| compound | space group | system | theory | remark | result |
|---|---|---|---|---|---|
| amorphous oxide of In and Ga in the atomic ratio 2:1 | - | O atom (bonded to 2 In and 1 Ga; 3.01 Å from the defect) at an O vacancy holding one H (charge +1; as H on metal; the missing O was bonded to 2 In and 2 Ga; nearest metals Ga at 1.8 Å, Ga at 2.6 Å, In at 2.7 Å, Ga at 3.5 Å and Ga at 3.5 Å) | r²SCAN | not checked against measurements; a learned potential made the glass; includes a lasting rearrangement of the glass; without the cell's charged background, about 0.2 eV higher per unit of positive charge; with the core hole its sign may differ | initial-state contribution to the O 1s binding energy shift from the average over O atoms in the defect-free film 0.27 eV; initial-state contribution to the O 1s binding energy shift, referenced to the same atom with no defect present -0.01 eV |
| monoclinic ZrO2 | P21/c | Mn on Zr's site, net spin 1 μB at charge +2 and 2 μB at charge +1 | DD-r2SCAN | the spin is unsure; may be a broken-symmetry spin state; such values missed their lab check | PL band width W(0 K) for electron capture by the +2 state 0.46 eV |
| NH2 on InP(100)(2×2) terminated by P dimers carrying one H per dimer | - | coverage 0.72 per nm², intact | r2SCAN+rVV10 | a self-trapped state could be lower; the gap nearly closes, so it's sensitive to the cell and method; at best metastable, as a reacted form is lower in r2SCAN+rVV10 | net charge of the adsorbed species by Bader partitioning -0.68 e; vacuum level shift upon adsorption -0.87 eV; absolute Hirshfeld spin moment of the adsorbate 0.00 μ_B |
| ScAl | Pm-3m | S trapped at a vacancy of Al, S next to 1 Al and 4 Sc, including the vacancy's formation, S taken from H2S with release of H2, removed Al referred to the pure element | r2SCAN+rVV10 on rescaled r2SCAN geometries | not checked against measurements | solution energy without ZPE correction -0.40 eV; E_sol incl. r2SCAN ZPE -0.48 eV |
| reaction TiO(CH3CH(CH3)O)* → Ti(CH3CH(CH3)O)* + O* on N/Ti-terminated TiN(100) | - | - | harmonic transition-state theory on rev-vdW-DF2 | this method missed its lab check on barriers | log10 of the forward rate coefficient in s⁻¹ at 200 °C -16.2; log10 of the forward rate coefficient in s⁻¹ at 300 °C -11.0; log10 of the forward rate coefficient in s⁻¹ at 400 °C -7.4; log10 of the reverse rate coefficient in s⁻¹ per surface site at 300 °C, for unit coverages of the reacting species 9.9 |
| cubic diindium trioxide | - | Ag substituting for In (Ag_In), in its lowest form at each charge | DD-r2SCAN | the supercell may bias an open shell's anisotropy; not checked against measurements | lowest of the three principal elastic dipole components, charge -1, Fermi level pinned to the VBM (positive = lattice dilation) 2.3 eV; intermediate principal value of the elastic dipole tensor (positive = expansive) for charge state -1, Fermi level at the VBM 5.4 eV; maximum eigenvalue of the elastic dipole tensor Pij for q = -1 and EF = E_VBM (positive = expansive) 5.6 eV |
| pre-reactive complex for gas-phase ligand exchange between ZrH2Cl2 and BH3 to form ZrH3Cl and BH2Cl | - | singlet | PBE0-D3(BJ)//ωB97X-D3(BJ) | not checked against measurements | relative enthalpy at 298 K (vs. separated reactants) -249.6 kJ mol⁻¹ |
| gaseous SiFBr | - | name: bromofluorosilylene | binary-encounter-Bethe (BEB) theory on G0W0 levels//ωB97X-D3(BJ) | not checked against measurements | electron impact energy at maximum σ_ion 68 eV |